Calculated properties

Within PBEsol on r²SCAN+rVV10 geometries, a ferroelectric Pca2_1 Hf0.5Zr0.5O2(001) film sandwiched between Ti-terminated TiN(111) electrodes under short-circuit conditions (monodomain ordered-alloy film 8 cation layers thick, rock-salt TiN strained into registry with it, atomically sharp interfaces, cubic fluorite taken as zero polarization, O added to the top interface at 1/2 per outermost cation, Pup state (toward the top electrode)) (remark: not checked against measurements; the reference film became distorted at an interface) is found to have a shift in the top-electrode electron injection barrier, referenced to the stoichiometric interface of -0.05 eV.
Within PBEsol on r²SCAN+rVV10 geometries, (0001)-oriented wurtzite Al0.67Sc0.33N between short-circuited titanium-terminated TiN(111) electrodes (8 cation planes thick, ordered alloy with zigzag chains of the rarer cation, rock-salt TiN strained to fit the film, abrupt single-domain model, with 1/3 N removed for each outermost cation at its top interface, polarized toward the top interface) (remark: not checked against measurements; the electrode is strained by up to 5.6%) is found to have a shift in the top-electrode electron injection barrier, referenced to the stoichiometric interface of -1.11 eV.